First-principles data

TiW₃ (space group Immm) by PBEsol+SOC → plasma frequency ω_p 5.5 eV, root-mean-square Fermi velocity 0.48 ×10⁶ m/s, logarithmic average phonon frequency ω_log 21 meV, ħω̄_2 24 meV, EPC constant λ × second moment of the phonon energy ⟨ω²⟩ 200 meV², median phonon energy weighted by α²F(ω)/ω 21 meV
Rh₃Te₈ (space group R3̄) by PBEsol+SOC → plasma frequency along the a axis 2.7 eV, Drude plasma energy ħω_p in the c direction 1.8 eV
LaYMg₂Ag₄ (space group R3̄m) by r²SCAN → plasma frequency along the a axis 4.9 eV, Drude plasma energy ħω_p in the c direction 3.8 eV
V3S (space group I-42m) by r²SCAN → plasma frequency ω_p 2.0 eV, root-mean-square Fermi velocity 0.15 ×10⁶ m/s, density of states at the Fermi level for both spins 0.78 per eV per atom, λ_e-ph 0.62, λ_tr 0.64, energy below which phonons contribute 50% of the transport coupling constant λ_tr 25 meV
L12 TiIr3 (space group Pm-3m) by r²SCAN → plasma frequency ω_p 6.0 eV, root-mean-square Fermi velocity 0.52 ×10⁶ m/s, density of states at the Fermi level for both spins 0.74 per eV per atom, λ_e-ph 0.43, λ_tr 0.47, energy below which phonons contribute 50% of the transport coupling constant λ_tr 18 meV
Co₅Ni (space group Amm2) by PBEsol → majority-spin plasma energy 4.9 eV, N(E_F) for majority spin 0.16 per eV per atom, majority-spin electron–phonon coupling constant λ 0.065, transport EPC parameter in the majority spin channel 0.064, Drude plasma energy ħω_p in the minority-spin channel 3.2 eV, Fermi-level DOS of minority-spin electrons 0.78 per eV per atom
TiNi₂Cu (space group Pmmn) by r²SCAN → plasma frequency ω_p 4.2 eV, root-mean-square Fermi velocity 0.41 ×10⁶ m/s, logarithmic average phonon frequency ω_log 21 meV, ħω̄_2 24 meV, EPC constant λ × second moment of the phonon energy ⟨ω²⟩ 130 meV², median phonon energy weighted by α²F(ω)/ω 22 meV
Fe₄Ir₂GaSi (space group P4̄m2) by PBEsol → majority-spin plasma energy 3.3 eV, N(E_F) for majority spin 0.17 per eV per atom, majority-spin electron–phonon coupling constant λ 0.15, transport EPC parameter in the majority spin channel 0.16, Drude plasma energy ħω_p in the minority-spin channel 1.7 eV, Fermi-level DOS of minority-spin electrons 0.31 per eV per atom
La2Ru3RhGe4 (space group P-4m2) by r²SCAN → plasma frequency ω_p 3.7 eV, root-mean-square Fermi velocity 0.49 ×10⁶ m/s, density of states at the Fermi level for both spins 0.40 per eV per atom, λ_e-ph 0.28, λ_tr 0.29, energy below which phonons contribute 50% of the transport coupling constant λ_tr 13 meV
SrPd (space group Cmcm) by r²SCAN → plasma frequency ω_p 1.9 eV, root-mean-square Fermi velocity 0.39 ×10⁶ m/s, density of states at the Fermi level for both spins 0.26 per eV per atom, λ_e-ph 0.11, λ_tr 0.11, energy below which phonons contribute 50% of the transport coupling constant λ_tr 9.2 meV
CaPdPb (space group P-62m) by r²SCAN → plasma frequency ω_p 3.7 eV, root-mean-square Fermi velocity 0.51 ×10⁶ m/s, density of states at the Fermi level for both spins 0.48 per eV per atom, λ_e-ph 0.47, λ_tr 0.53, energy below which phonons contribute 50% of the transport coupling constant λ_tr 8.2 meV
Hf₆GaBi₂ (space group P6̄2m) by PBEsol+SOC → plasma frequency ω_p 1.9 eV, root-mean-square Fermi velocity 0.32 ×10⁶ m/s, density of states at the Fermi level for both spins 0.31 per eV per atom, λ_e-ph 0.16, λ_tr 0.17, energy below which phonons contribute 50% of the transport coupling constant λ_tr 13 meV
NbH (space group Cccm) by r²SCAN → plasma frequency along the a axis 5.5 eV, plasma frequency along the b axis 6.0 eV, Drude plasma energy ħω_p in the c direction 5.8 eV
Li₄Ba (space group P6₃/mmc) by r²SCAN → plasma frequency ω_p 2.7 eV, root-mean-square Fermi velocity 0.38 ×10⁶ m/s, density of states at the Fermi level for both spins 0.59 per eV per atom, λ_e-ph 0.31, λ_tr 0.32, energy below which phonons contribute 50% of the transport coupling constant λ_tr 17 meV
Sc₄PdPt₂Zn (space group R3̄m) by r²SCAN → plasma frequency along the a axis 4.9 eV, Drude plasma energy ħω_p in the c direction 4.5 eV
ThNi₂B₂C (space group I4/mmm) by r²SCAN → plasma frequency along the a axis 5.5 eV, Drude plasma energy ħω_p in the c direction 4.8 eV
B11 TiAg by r²SCAN → plasma frequency ω_p 4.4 eV, root-mean-square Fermi velocity 0.63 ×10⁶ m/s, logarithmic average phonon frequency ω_log 17 meV, ħω̄_2 21 meV, EPC constant λ × second moment of the phonon energy ⟨ω²⟩ 76 meV², median phonon energy weighted by α²F(ω)/ω 18 meV
CuAu3 (space group Pm-3m) by r²SCAN → plasma frequency ω_p 7.5 eV, root-mean-square Fermi velocity 1.11 ×10⁶ m/s, density of states at the Fermi level for both spins 0.28 per eV per atom, λ_e-ph 0.23, λ_tr 0.24, energy below which phonons contribute 50% of the transport coupling constant λ_tr 9.5 meV
FeSi-type PdGa by r²SCAN → plasma frequency ω_p 4.7 eV, root-mean-square Fermi velocity 0.70 ×10⁶ m/s, density of states at the Fermi level for both spins 0.25 per eV per atom, λ_e-ph 0.27, λ_tr 0.28, energy below which phonons contribute 50% of the transport coupling constant λ_tr 13 meV
Zr₅Sn₃N (space group P6₃/mcm) by r²SCAN → plasma frequency along the a axis 2.1 eV, Drude plasma energy ħω_p in the c direction 3.1 eV
LaRu₂As₂ (space group I4/mmm) by r²SCAN → plasma frequency along the a axis 3.5 eV, Drude plasma energy ħω_p in the c direction 5.4 eV
Ta₂Te (space group P4/nmm) by PBEsol+SOC → plasma frequency along the a axis 2.8 eV, Drude plasma energy ħω_p in the c direction 1.8 eV
LaYZn₂Ge₂ (space group P6₃/mmc) by r²SCAN → plasma frequency ω_p 2.3 eV, root-mean-square Fermi velocity 0.51 ×10⁶ m/s, density of states at the Fermi level for both spins 0.17 per eV per atom, λ_e-ph 0.16, λ_tr 0.16, energy below which phonons contribute 50% of the transport coupling constant λ_tr 16 meV
YIr₂Si₂ (space group I4/mmm) by r²SCAN → plasma frequency ω_p 4.5 eV, root-mean-square Fermi velocity 0.56 ×10⁶ m/s, logarithmic average phonon frequency ω_log 21 meV, ħω̄_2 30 meV, EPC constant λ × second moment of the phonon energy ⟨ω²⟩ 300 meV², median phonon energy weighted by α²F(ω)/ω 17 meV
Y₄Rh₉Ge₅ (space group R3̄m) by r²SCAN → plasma frequency ω_p 3.4 eV, root-mean-square Fermi velocity 0.39 ×10⁶ m/s, density of states at the Fermi level for both spins 0.49 per eV per atom, λ_e-ph 0.50, λ_tr 0.52, energy below which phonons contribute 50% of the transport coupling constant λ_tr 12 meV
Nb₇Ru (space group I4/mmm) by r²SCAN → plasma frequency along the a axis 7.0 eV, Drude plasma energy ħω_p in the c direction 5.5 eV
niobium monophosphide (space group P6̄m2) by r²SCAN → plasma frequency ω_p 2.2 eV, root-mean-square Fermi velocity 0.40 ×10⁶ m/s, logarithmic average phonon frequency ω_log 24 meV, ħω̄_2 32 meV, EPC constant λ × second moment of the phonon energy ⟨ω²⟩ 95 meV², median phonon energy weighted by α²F(ω)/ω 27 meV
HoPtSi (space group Pnma) by r²SCAN → plasma frequency ω_p 4.2 eV, root-mean-square Fermi velocity 0.56 ×10⁶ m/s, logarithmic average phonon frequency ω_log 13 meV, ħω̄_2 18 meV, EPC constant λ × second moment of the phonon energy ⟨ω²⟩ 150 meV², median phonon energy weighted by α²F(ω)/ω 12 meV
La3Pt2CuIn3 (space group P-62m) by PBEsol+SOC → plasma frequency ω_p 3.3 eV, root-mean-square Fermi velocity 0.42 ×10⁶ m/s, density of states at the Fermi level for both spins 0.54 per eV per atom, λ_e-ph 0.36, λ_tr 0.38, energy below which phonons contribute 50% of the transport coupling constant λ_tr 10 meV
Hf2RhAu3 (space group P4mm) by r²SCAN → plasma frequency along the a axis 3.9 eV, Drude plasma energy ħω_p in the c direction 1.9 eV
Ir₂HfAl (space group I4/mmm) by r²SCAN → plasma frequency ω_p 5.3 eV, root-mean-square Fermi velocity 0.97 ×10⁶ m/s, density of states at the Fermi level for both spins 0.18 per eV per atom, λ_e-ph 0.24, λ_tr 0.31, energy below which phonons contribute 50% of the transport coupling constant λ_tr 9.2 meV
Ta₈W (space group I4/mmm) by PBEsol+SOC → plasma frequency along the a axis 6.3 eV, Drude plasma energy ħω_p in the c direction 8.1 eV